DFT results

## Pd<sub>2</sub>Ni<sub>2</sub>TiHf<sub>3</sub>Ge<sub>4</sub> (Cmm2)
r2SCAN results
magnetic moment: 0.0 μB/atom

## BaEuF4 (P21/m)
r2SCAN results
volume: 16 Å³/atom

## Ti<sub>2</sub>O<sub>2</sub>N (P-3m1)
r2SCAN results
density: 4.35 g/cm³
cohesive energy: 6.60 eV/atom
states at Fermi level: 0.428 per eV per atom

## hafnium tin oxide (HfSnO<sub>4</sub>) (Cmmm)
r²SCAN's harmonic phonons, and in part a learned potential's expansion of a structure that it relaxed and DFT didn't results
zero-point shift of the gap, with r2SCAN's phonons: -417 meV
shift of the gap at 300 K from the static crystal's, with r2SCAN's phonons: -485 meV
change of the gap with temperature near 300 K, with r2SCAN's phonons: -0.479 meV/K

## indium gallium nitride (In<sub>4</sub>GaN<sub>5</sub>) (Cmc2<sub>1</sub>), (310) facet
r²SCAN+rVV10 results
surface energy: 1.8 J/m2

## LiIr2Sn3 (P63/mmc)
r2SCAN results
density: 11.45 g/cm³
energy above competing phases: 48 meV/atom
cohesive energy: 4.57 eV/atom
states at Fermi level: 0.24 per eV per atom

## promethium palladium germanide (Pm<sub>3</sub>Pd<sub>20</sub>Ge<sub>6</sub>) (Fm-3m)
a learned potential, quasi-harmonic to first order, on a structure that the potential relaxed and DFT didn't results
mean linear thermal expansion at 300 K by a learned potential: 11.5 10⁻⁶/K
mean linear thermal expansion from 300 to 1000 K by a learned potential: 11.8 10⁻⁶/K
mean Grüneisen parameter at 300 K by a learned potential: 2.21
thermal pressure coefficient at 300 K by a learned potential: 5.38 MPa/K
thermal expansion along a at 300 K by a learned potential: 11.5 10⁻⁶/K
thermal expansion along b at 300 K by a learned potential: 11.5 10⁻⁶/K

## lithium titanium oxide (LiTiO<sub>2</sub>) (I4<sub>1</sub>/amd)
PBEsol, at 300 K with vibrations results
volume at 300 K with vibrations by PBEsol: 8.63 Å³ per atom

## magnesium iridium boride (MgIrB<sub>4</sub>) (Pbam)
r2SCAN results
bulk modulus: 225 GPa

## sodium magnesium zirconium sulfide (Na<sub>2</sub>MgZrS<sub>4</sub>) (P2/m)
r2SCAN results
density: 3.00 g/cm³
energy above competing phases: 11 meV/atom
cohesive energy: 4.36 eV/atom

## Nd<sub>2</sub>SrB<sub>15</sub>H<sub>2</sub> (I4/mmm)
r2SCAN results
volume: 10 Å³/atom

## Mn<sub>3</sub>Fe<sub>4</sub>Co<sub>8</sub>Ga intermetallic (Pm-3m)
r2SCAN results
bulk modulus: 197 GPa